Crystal	Symmetry	Functional	Result
SnMn₂Na₂S₆	No. 12	DFT-r2SCAN	mean energy of the filled sulfur 3p states measured from the valence band edge -2.49 eV
V₂Tl₃Br₉	No. 194	r2SCAN+U+rVV10	mean energy of the filled bromine 4p states measured from the valence band edge -2.14 eV